DFT results

[HISS] an O vacancy holding one H in amorphous InGaZnO4 of low density (5.53 g/cm³), mean over sites (remark: a learned potential made the glass; not checked against measurements; some of its traps are shallow in r2SCAN, and may ionise in a larger cell): E_c − ε(+1/-1) = -0.20 eV, energy separation E_C − E_T for the +1/-1 transition, each charge state having made any downhill hop = -0.30 eV